DFT results

mBJ predicts that baddeleyite (O2Zr) (applied [100]–[010] shear of +4.5%) (remark: doubtful) has a reciprocal of the direction-averaged inverse hole effective mass of 2.721 m_e.

HSE06+D3 gives tetragonal CHN (P = 4 GPa) (remark: doubtful) a reciprocal of the direction-averaged inverse hole effective mass of 1.931 m_e.

DFT (LDA) gives GeLi2S4Zn [No. 31] a reciprocal of the direction-averaged inverse hole effective mass of 0.792 m_e.

OFR2 gives Hf2S2Se4Sn [No. 156] a reciprocal of the direction-averaged inverse hole effective mass of 0.292 m_e.

DFT-PBEsol predicts that AlGa4InO12Sc2 [No. 5] (under uniaxial strain of -1% in the [100] direction) (remark: doubtful) has a reciprocal of the direction-averaged inverse hole effective mass of 2.401 m_e.

DFT-r2SCAN predicts that C12H12N2Te2 [P-1] (at 1 GPa) has a reciprocal of the direction-averaged inverse hole effective mass of 1.059 m_e.

vdW-DF gives SnS2 [R-3m] (+1% biaxial strain in the (10-10) plane) (remark: doubtful) a reciprocal of the direction-averaged inverse hole effective mass of 1.211 m_e.

DFT (LDA) predicts that InScAl2N4 [P3m1] has a reciprocal of the direction-averaged inverse hole effective mass of 0.587 m_e.

DFT-r2SCAN gives MgPbS3SeSn2 [No. 8] (using the PbCdSn2SeS3 cell parameters) a reciprocal of the direction-averaged inverse hole effective mass of 0.190 m_e.

DFT (LDA) predicts that O4PtSe [No. 63] (remark: doubtful) has a reciprocal of the direction-averaged inverse hole effective mass of 1.489 m_e.

DFT-r2SCAN predicts that IrAuS4 [P2/m] has a reciprocal of the direction-averaged inverse hole effective mass of 0.604 m_e.

DFT-PBEsol gives C4Si [No. 160] a reciprocal of the direction-averaged inverse hole effective mass of 0.555 m_e.

DFT-r2SCAN gives AgAlCd2S4 [No. 39] (remark: doubtful) a reciprocal of the direction-averaged inverse hole effective mass of 0.840 m_e.

TASK gives HgPb2S2Te [No. 8] a reciprocal of the direction-averaged inverse hole effective mass of 0.392 m_e.

DFT-PBEsol gives BaS6Ta2 [No. 12] (-1% (100) biaxial strain) a reciprocal of the direction-averaged inverse hole effective mass of 0.464 m_e, a strain energy per atom of 1.600 meV per atom and an average in-plane normal stress (+ tensile, − compressive) of -0.817 GPa.

DFT-PBEsol predicts that NiAg2Mn2O6 [R3] (at 2 GPa) (remark: doubtful) has a reciprocal of the direction-averaged inverse hole effective mass of 3.639 m_e.